Task: estimate the DFT-r2SCAN result for bismuth scandium aluminum oxide (Bi<sub>2</sub>ScAlO<sub>6</sub>) (space group P4/mmm, No. 123) (at 4 GPa) (remark: doubtful).
Answer: directionally averaged hole effective mass (harmonic mean) 1.414 mₑ